Simulation summary

tetragonal AuHf (P4/nmm)
functional: PBEsol
remark: doubtful
Fermi velocity averaged over the Fermi surface: 4.746 10⁵ m/s

rhombohedral Ge<sub>2</sub>La<sub>2</sub>Se (R-3m), [0001], [11-20] shear strain component = +2.25%
functional: HSE06
wavenumber of the lowest-lying optical phonon at the Brillouin zone centre (negative if imaginary): 85.89 cm-1